Calculated properties

MgO in Fm-3m, Ni on Mg's site, charge +1, spin 1/2, about D4h symmetry, nucleus: Mg with 6 O at 2.08 to 2.11 Å, 4.23 Å from the atom with the most spin, mean of 2 alike by PBEsol on HSE06 geometries -> CQ(²⁵Mg) 0.41 MHz, local spin population from Voronoi analysis 0.008 electrons